We ran r²SCAN+rVV10 on Pm-3m ZrIr3(111) on R-3m Ba3V2O8(0001) and found that its shortest distance across is 2.18 Å and its interface dipole is 3.49 eV.